Simulation summary

Calculations on substitutional aluminum in diamond (C) (net charge -1 e) with r2SCAN + T-matrix (remark: not checked against measurements) yield a ν$_{res}$, lowest resonant scattering frequency of phonons, sharp or broad, from phase shifts of 12 THz.

Calculations on C6H8 (1,3-cyclohexadiene) adsorbed on Mo(110) precovered by 2.7 CH$_2$CHCH$_2$ per nm² (1.12 nm² cell, chd: 1,3-cyclohexadiene) with rev-vdW-DF2 yield a nearest-neighbour C_ads–Mo_surf distance of 2.22 angstrom, a nearest-neighbour H_ads–Mo_surf distance of 2.04 angstrom, a d$_{max}$(C-C) within the adsorbate of 1.52 angstrom and a C-H bond length of the adsorbed species of 1.14 angstrom.

With r2SCAN+rVV10 on rescaled r2SCAN geometries, we obtain for an interstitial iodine atom in HfN (Fm$\bar{3}$m) (I_N plus the kicked-out N atom, p_I2 = 1 bar, competing compounds not considered) (remark: not checked against measurements; the lowest interstitial has a host atom off its site, which may take a high barrier to reach; the small cell strains the interstitial, raising its energy) a log10 of the iodine solubility (atoms per host atom) at 100 °C of -195.7, a log10 of the iodine solubility (atoms per host atom) at 400 °C of -110.4 and a log10 of the iodine solubility (atoms per host atom) at 800 °C of -70.8.

Calculations on aqueous In-N scission with F⁻ as the etching species (In(OH)$_2$(H$_2$O)-NHIn(OH)$_2$(H$_2$O) cluster for InN) (with 3 extra explicit water molecules and 1 M etchant, route where the new group first attaches to the metal) with ωB97M-V/C-PCM//B3LYP-D4 (remark: this method missed its lab check; includes the metal's uptake of water; the metal may hold too few waters; forms with a further bridge, which can be much lower, were left out) yield a ΔG(separated reactants → reactant complex) at 25 °C of -49.8 kJ mol⁻¹, a Gibbs free energy of the first transition state (In-F bond formation) relative to the separated reactants at 25 °C of -17.9 kJ mol⁻¹, a ΔG$_{TS2}$ relative to the free reactants (In-N breaking, T = 25 °C) of -5.2 kJ mol⁻¹ and a Gibbs energy ΔG of the post-reactive complex relative to the reactants at infinite separation (25 °C) of -75.2 kJ mol⁻¹.

With TASK, we obtain for C substituting for O, with F added, near the a-Al$_2$O$_3$/a-InGaZnO$_4$ interface (at a depth of 1.2 Å in amorphous InGaZnO$_4$ from interface 1) (remark: one site in one model; one charge is only metastable; includes a wider rearrangement of the stack; an unsure charge correction; its depth differs with its charge; the same calculation in HSE06 missed its lab check) a trap energy E$_T$ − E$_V$ for the +5/+4 transition, with respect to the a-InGaZnO$_4$ valence band of 4.12 eV.

With transition-state theory on r2SCAN+rVV10, we obtain for a single Ag adatom at a B step (with a triangular microfacet) of Re(0001) (remark: this method missed its lab check on barriers) an adatom jump rate per path on the terrace at 25 °C of 3.8e+10 s⁻¹.

With r2SCAN on HSE06 geometries, we obtain for Mn on Hf's site in HfSiO4 (I41/amd) (charge -2, spin 5/2, about D2d symmetry, nucleus: O with 1 Si at 1.60 Å, 1 Hf at 2.15 Å and 1 Mn at 2.17 Å, 2.17 Å from the atom with the most spin, mean of 4 alike) (remark: in a test radical the isotropic part was over 25% off the all-electron value) a ¹⁷O isotropic hyperfine coupling constant of -9.80 MHz and a ¹⁷O anisotropic hfi parameter (A∥ − a)/2 of -1.15 MHz.

With DFT-HSE06, we obtain for Cu on Al's site in Ga7AlAs8 (F-43m) (an ordered alloy) (remark: a further charge may be stable; this method missed its lab check) a highest stable charge state of 0.00 e and a lower limit of the stable charge states of -2 e.

With RPBE//rev-vdW-DF2, we obtain for scission of surface-bound Ru(CH$_2$CHCHCH$_2$)(CO)$_3$ into surface-bound Ru(CO)$_3$ and CH$_2$CHCHCH$_2$ on Ru(0001) predosed with H to 10.1 atoms/nm² (periodic surface cell of 1.59 square nanometres) (remark: a ligand is bound by another atom than usual; the barrier may be too high, as the path starts above the reactants' lowest state; the search may have missed a lower arrangement of the layer; no saddle was found on the path) a proposed-path barrier height above the adsorbed initial state of 0.64 eV.

With r2SCAN+rVV10, we obtain for NF$_3$ adsorbed on Ge(100)-(2×1) with one OH and one H per dimer, all OH on the same side of the row (adsorbed as the whole molecule, 0.78 per square nanometre) (remark: at best metastable, as a reacted form is lower in r2SCAN+rVV10) a surface distortion energy of 0.01 eV, an energy cost of distorting the adsorbate from its free geometry to its adsorbed geometry of 0.00 eV, an interaction energy between the distorted adsorbate and distorted surface of -0.27 eV, an E$_{ads}$,nl (nonlocal dispersion part of the adsorption energy) of -0.16 eV, a ΔZPE_ads of 0.02 eV and a highest harmonic ν̃ of the adsorbate of 1029 cm^-1.

With DFT-r2SCAN, we obtain for a Ga atom (neighbours O at 1.87, 1.88, 1.90 and 1.92 Å; nearest metal Ga at 2.94 Å; 2.16 Å from the defect) at an O vacancy (charge +2; the missing O was bonded to 3 Ga; nearest metals Ga at 1.9 Å, Ga at 2.2 Å, Ga at 2.3 Å, Ga at 3.0 Å and Ga at 3.5 Å) in amorphous oxide of Ga and Zn in the atomic ratio 5:1 (remark: not checked against measurements; a learned potential made the glass; without the cell's charged background, about 0.2 eV higher per unit of positive charge; with the core hole its sign may differ) a ΔE$_B$(Ga 1s, initial state) with respect to the pristine-film Ga average of 0.58 eV and a Ga 1s binding energy shift in the initial-state approximation, relative to the same atom without the defect of 0.56 eV.

With DD-r2SCAN + one-dimensional multiphonon theory with HSE06 coupling, we obtain for a vacant arsenic site in zinc-blende AlAs (spin magnetic moments of 0 and 1 μB in charge states +3 and +2, respectively) (remark: one charge is never the lowest (negative U); other routes probably dominate; such values missed their lab check badly, and real capture can be far faster) a direct multiphonon hole capture cross-section at 300 K, charge state +2 of 8.3e-22 cm².